## Mg3ZrNi8Ga3Ge (space group Pm-3m)
a learned potential, quasi-harmonic to first order, on a structure that the potential relaxed and DFT didn't results
average linear thermal expansion coefficient at room temperature (machine-learning potential): 15.7 ppm/K
average linear CTE (300–1000 K, MLIP): 16.3 ppm/K
Grüneisen γ (300 K, ML potential): 2.14
(∂P/∂T)_V at room temperature from a machine-learned interatomic potential: 6.32 MPa/K
α$_{a}$(300 K) from a machine-learned interatomic potential: 15.7 ppm/K
linear thermal expansion coefficient along the b axis at room temperature from a machine-learned potential: 15.7 ppm/K

## Ti$_{2}$Ta$_{3}$C$_{4}$O (space group R$\bar{3}$m)
r²SCAN results
magnetic moment per atom: 0.00 μ_B/atom

## NiGeO$_{3}$ (space group R$\bar{3}$), temperature: 300
Boltzmann equation in PET-OMat, on a structure that the potential relaxed and DFT didn't results
proportion of lattice thermal conductivity due to interband phonon tunnelling at room temperature (Boltzmann transport, machine-learned interatomic potential): 3.33 %
fraction of the scattering of heat-carrying phonons arising from four-phonon (4ph) processes at room temperature in a Boltzmann transport calculation with a machine learning interatomic potential (MLIP): 2.4 %
phonon mean-free-path at a normalised accumulated thermal conductivity of 0.5 at room temperature (Peierls–Boltzmann equation, ML interatomic potential): 48.6 nm
a-axis lattice thermal conductivity at room temperature (BTE, machine-learned potential): 13.27 W/m-K
BTE-calculated LTC along the b axis at room temperature using a machine-learning force field (MLFF): 13.27 W/m-K
MLIP-based BTE lattice thermal conductivity along c at room temperature: 10.83 W/m-K

## Al$_{4}$GeSiAs$_{4}$ (space group R3m), temperature: 300
HSE results
phonon thermal conductivity along c at room temperature from Boltzmann transport calculations with the HSE06 hybrid functional: 59.08 W/m-K